formula & space group & case & functional & remark & result \\
\hline
reaction N₂H₄* → NH₂NH* + H* on Ir(211) precovered with 1.6 hfac per nm² & - & 1.82 nm² cell, hfac: hexafluoroacetylacetonate & RPBE//rev-vdW-DF2 & - & activation barrier from the adsorbed reactant 1.03 eV; reverse activation barrier from the separately adsorbed products 1.07 eV \\
aqueous HF + HCl etch step that breaks the Si-O bond of the SiO₂ model cluster Si(OSiH₃)₂(OH)-OH & - & 1 M pre-complexed etchant, +3 explicit H2O, associative route & r²SCAN-D4/SMD//B3LYP-D4 & this method missed its lab check; the change with temperature is unreliable & log10 of the Eyring rate per bond in s⁻¹ (80 °C, 1 mol/L of preassociated etchant) 2.9 \\
diamond cubic Si & Fd-3m & Au on Si's site next to Ge on Si's site, net spin 3 μB at charge 0 and 2 μB at charge -1, in a metastable form at charge -1 & DD-r²SCAN & the spin is unsure; the pair isn't bound at some charges & mass-weighted displacement ΔQ between the charge states (0/-1) 2.37 amu^½ Å; largest displacement of an atom between the charge states (0/-1) 0.12 Å \\
SnCl₂ + SiCl₃ → SnCl + SiCl₄ (abstraction, gas phase) & - & - & transition-state theory with Eckart tunneling on CCSD(T)//ωB97X-D3(BJ) & this method's rates of abstraction were about tenfold off measurements; overstated, as the saddle lies below the reactants; its basis overbinds saddles with such heavy atoms, so the barrier is probably too low & log10 of the rate constant in cm³ molecule⁻¹ s⁻¹ (100 °C, high-pressure limit) -12.1; log10 of the rate constant in cm³ molecule⁻¹ s⁻¹ (200 °C, high-pressure limit) -12.7; log10 of the rate constant in cm³ molecule⁻¹ s⁻¹ (300 °C, high-pressure limit) -13.2; log10 of the rate constant in cm³ molecule⁻¹ s⁻¹ (400 °C, high-pressure limit) -13.4 \\
the second transition state in the aqueous oxidation of the Si-Si bond of Si(OH)3-SiH2OH (a cluster model of silicon) by peracetic acid & - & 3 further explicit waters, etchant at 1 mol/L, multistep oxidation; at this point: Si-O forms, Si-Si breaks and O-O breaks & ωB97M-V/SMD//B3LYP-D4 & - & Si-Si Wiberg bond order (bond to the leaving group) 0.69; intrinsic atomic orbital charge on the central Si 1.50 e; intrinsic atomic orbital charge on the leaving Si 0.85 e; Si-O Wiberg bond order (forming bond) 0.23 \\
bare wurtzite ZnO(10-10) & - & ordered monolayer of the phosphonic acid C11H23O3P (R-PO(OH)2 → RPO3H* + H*, R = undec-10-enyl, H* on a surface anion), 3.98 molecules per nm², 2 per cell & rev-vdW-DF2 & a proton has passed between the heads, so the equation gives their average form & number of gauche bonds in the tails 0 per cell; mean number of bonds to the surface 1.5 per molecule; mean bond length from the molecule's O to the surface's Zn 1.94 Å \\
amorphous InGaO_x (In/Ga = 1/5) & - & Ga atom (neighbours O at 1.89, 1.90, 1.94, 2.03, 2.14 and 2.35 Å; nearest metal Ga at 2.84 Å; 2.49 Å from the defect) at interstitial H (charge +1; as a hydroxyl; nearest metals Ga at 2.3 Å, Ga at 2.5 Å, Ga at 2.5 Å, Ga at 2.7 Å and Ga at 3.2 Å) & r²SCAN ΔSCF & not checked against measurements; a learned potential made the glass; without the cell's charged background, about 0.2 eV higher per unit of positive charge & core-level Ga 2p binding-energy shift (relative to its element's mean in the defect-free film) 0.25 eV \\
β-Ga2O3 & C2/m & S on O's site next to Zn on Ga's site, in its lowest form at each charge & DD-r²SCAN & not checked against measurements & lowest principal value of the elastic dipole (positive if it expands the crystal) (charge -1, Fermi level at the valence band top) 13.4 eV; middle principal value of the elastic dipole (positive if it expands the crystal) (charge -1, Fermi level at the valence band top) 17.5 eV; highest principal value of the elastic dipole (positive if it expands the crystal) (charge -1, Fermi level at the valence band top) 19.3 eV \\
MgZn3Se4 & P-43m & F on Se's site, an ordered alloy & HSE06 hybrid DFT & this method missed its lab check & highest stable charge 1 e; lowest stable charge -1 e \\
α-cristobalite SiO₂(101) surface with 4.9 single silanol groups per nm² & - & band of the umbrella of CH3 bonded to Hf (one mode per cell) at the reacting site after the step O-H* + Hf(MeCp)2Me(OMe) → O-Hf(MeCp)2Me* + MeOH, simulation cell of 1.6 nm² & rev-vdW-DF2 & not checked against measurements; the product may have lower forms & infrared intensity (per cell, field normal to the surface) 0.0 km/mol \\
ZrO2 & Pca21 & K on Zr's site & DD-RSH-CAM & a further charge may be stable & highest stable charge 3 e; lowest stable charge -3 e \\
Ga-N bond breaking by acid hydrolysis (H₃O⁺, aqueous) in the Ga(OH)₂(H₂O)-NH₂ cluster model of GaN & - & hydrolysis reaction, 3 additional explicit waters, etchant concentration 1 mol/L & LC-ωPBE-D3(BJ)/SMD//B3LYP-D4 & this method missed its lab check; includes the metal's uptake of water; the metal may hold too few waters & Gibbs energy of the reactant complex relative to the separated reactants (25 °C) -9.2 kJ/mol \\